[r²SCAN] AlCrO4H2 (space group P-3m1, No. 164): volume = 8.0 Å3/atom
[GGA-PBEsol] Rb2LiAlF6 (space group Fm-3m, No. 225): volume = 13.1 Å3/atom
[GGA-PBE] Ce3Al2Si4 (space group Amm2, No. 38): volume = 20.9 Å3/atom
[GGA-PBE] Rb2LiCuBr4 (space group Fddd, No. 70): volume = 33.0 Å3/atom
[r²SCAN] Mn4RuCu (space group P4/nmm, No. 129): volume = 13.6 Å3/atom
[vdW-DF-cx] Na2PtSe2 (space group Cmc21, No. 36): volume = 22.6 Å3/atom
[r²SCAN] CaLaSi4 (space group I-4m2, No. 119): volume = 21.4 Å3/atom
[r²SCAN+rVV10] KAgCl2 (space group P63mc, No. 186): volume = 24.9 Å3/atom
[GGA-PBE] CeTc2P2 (space group I4/mmm, No. 139): volume = 16.9 Å3/atom
[r²SCAN+rVV10] YCr2NbS6 (space group R-3, No. 148): volume = 20.3 Å3/atom
[GGA-PBE] Cs5GdS4 (space group P-4m2, No. 115): volume = 46.1 Å3/atom
[r²SCAN] MnCuAsS (space group Cmcm, No. 63): volume = 18.6 Å3/atom